Simulation summary

formula & symmetry & case & method & remark & result \\
\hline
vertical zirconium disulfide/tungsten sulfoselenide heterostructure of monolayers & - & - & r2SCAN+rVV10 with HSE06 band edges & this method failed a lab check: barrier for holes & valence-band edge of WSeS above that of ZrS2 1.06 eV \\
HgTh6Te5 & P4/mmm & partner: MgO(001), face: (0 0 1) & r2SCAN+rVV10 & - & work of adhesion to the MgO(001) surface from r2SCAN with the rVV10 van der Waals correction 0.25 J m-2; ratio of work of adhesion to work of cohesion for the interface with MgO(001) (DFT, r2SCAN+rVV10) 0.12 \\
thallium/gallium phosphide (100) interface & - & - & r2SCAN with HSE06 band edges & this method failed a lab check: a barrier's change between two contacts on one III–V crystal; this method failed a lab check: a barrier's change between two nitrides or other such compounds on Si or Ge & ΦBn 1.57 eV; ΦBp 0.669 eV \\
aluminum (110) [Fm-3m]/barium stannate (110) [Pm-3m] interface, lattice match 4 & - & - & r2SCAN+rVV10 with HSE06 band edges & this method failed a lab check: a barrier's change between two metals on one substrate & ΦBn -0.624 eV; ΦBp 3.21 eV \\
Ba4PdN2Br & R-3m & - & r2SCAN+rVV10 & - & bulk modulus K 44 GPa \\
barium orthovanadate (01-12) [R-3m] grown on Ba3Nb2O8 (01-12) [R-3m], lattice match 2 & - & - & r2SCAN+rVV10 & - & work of separation 1.71 J m-2; shortest interatomic distance across the interface 2.53 Å; interfacial dipole shift -0.0314 eV \\
Os(0001) on Mo2N(100) (anti-anatase structure) & - & - & r2SCAN+rVV10 & - & work of separation 4.44 J m-2; work of adhesion (limited to the metal's work of cohesion) 4.44 J m-2; contact angle (CA) 77.5 degrees; vertical distance across the interface 2.24 Å \\
ditantalum nitride (10-10) [P-31m] grown on disilicon dinitride oxide (110) [Cmc21] & - & - & r2SCAN+rVV10 & this method failed a lab check: work of separation & work of separation 3.58 J m-2 \\
Li4TeO5 & I4/m & (001) surface & HSE06, as a correction to r2SCAN & - & HSE06 ionisation potential (IP) 7.11 eV; EA (HSE06) 2.49 eV \\
KZr2N3 & P-3m1 & - & DFT (r2SCAN) & - & calculated bandgap 2.04 eV \\
strontium fluoride (110) [Fm-3m] grown on cadmium telluride (110) [F-43m] & - & - & r2SCAN+rVV10 & - & work of separation 0.240 J m-2; shortest interatomic distance across the interface 2.22 Å; interfacial dipole shift -0.867 eV \\
magnesium antimonide (0001) [P-3m1]/indium antimonide (111)B [F-43m] heterostructure, lattice match 2 & - & - & r2SCAN+rVV10 with HSE06 band edges & - & valence-band edge of Mg3Sb2 above that of InSb -0.903 eV; conduction-band edge of Mg3Sb2 above that of InSb -0.474 eV \\
zinc sulfide (100) [F-43m]/tantalum(V) nitride (110) [Cmcm] heterostructure & - & - & r2SCAN+rVV10 with HSE06 band edges & - & valence-band edge of ZnS above that of Ta3N5 0.563 eV; conduction-band edge of ZnS above that of Ta3N5 1.73 eV \\
Cd0.9375Zn0.0625Se/Mg0.75Zn0.25Se heterostructure on InP(001) & - & - & HSE06 with spin–orbit coupling & - & conduction-band edge of Mg0.75Zn0.25Se above that of Cd0.9375Zn0.0625Se 1.06 eV; valence-band edge of Cd0.9375Zn0.0625Se above that of Mg0.75Zn0.25Se 0.689 eV; calculated Eg(Zn0.0625Cd0.9375Se) 1.36 eV; calculated Eg(Zn0.25Mg0.75Se) 3.11 eV \\
antimony/indium arsenide (110) interface & - & - & DFT (r2SCAN) & - & energy per unit interface area 0.553 J m-2 \\
LaZn5 (0001) [P6/mmm] grown on calcium iodide (0001) [P-3m1] & - & - & r2SCAN+rVV10 & this method failed a lab check: work of separation & work of separation 0.259 J m-2 \\
Zn2SiO5 & Imm2, orthorhombic & - & DFT (r2SCAN) & - & ρ_calc 3.65 g/cm^3; E_hull (compound itself excluded from the hull) 115 meV per atom; crystal binding energy relative to isolated atoms 4.60 eV atom⁻¹ \\
vertical ZrSeS/W0.75Mo0.25Se2 heterostructure of monolayers & - & - & HSE06 with r2SCAN's spin-orbit shift & - & calculated Eg(Mo0.25W0.75Se2) 1.74 eV; calculated Eg(ZrSeS) 1.38 eV \\
Hf9CdSn2 & P4/mmm, tetragonal & - & DFT (PBEsol) & - & ρ_calc 13.04 g/cm^3; E_hull (compound itself excluded from the hull) 10 meV per atom; electronic density of states at the Fermi level N(EF) 0.70 per eV per atom \\
aluminum antimonide (110) [F-43m] grown on chromium disilicide (10-10) [P6222] & - & - & r2SCAN+rVV10 & - & shortest interatomic distance across the interface 2.60 Å \\
potassium magnesium fluoride (110) [Pm-3m]/lanthanum aluminate (10-14) [R-3c] heterostructure, lattice match 2 & - & - & r2SCAN+rVV10 with HSE06 band edges & - & valence-band edge of KMgF3 above that of LaAlO3 -3.47 eV; conduction-band edge of KMgF3 above that of LaAlO3 1.08 eV \\
barium chloride (101) [Pnma]/lead chloride (101) [Pnma] heterostructure, lattice match 3 & - & - & r2SCAN+rVV10 with HSE06 band edges & - & valence-band edge of BaCl2 above that of PbCl2 -0.248 eV; conduction-band edge of BaCl2 above that of PbCl2 1.74 eV \\
osmium (0001) on a hafnium oxide (101) (tetragonal zirconia structure) substrate & - & - & r2SCAN+rVV10 with HSE06 band edges & - & ΦBn 2.81 eV \\
Fm-3m RbF(100) on P21/c La2Si2O7(001) & - & - & r2SCAN+rVV10 with HSE06 band edges & - & valence-band edge of RbF above that of La2Si2O7 -0.724 eV; conduction-band edge of RbF above that of La2Si2O7 0.0696 eV \\